Computed values

Q: What does r²SCAN, harmonic give for ZnTiN2 in Pna21 (element: Zn)?
A: The r2SCAN rms vibrational amplitude of Zn per Cartesian direction at 298 K is 0.082 Å.